- In3Ga3As4Sb2 (Pmm2), Sn substituting for Sb (next to 4 In), 1 in 4: DFT (r2SCAN) (remark: doubtful) substitutional energy 0.68 eV
- La3BiSe2 (P-3m1), S substituting for Se, 1 in 8: DFT (PBEsol) substitutional energy -0.32 eV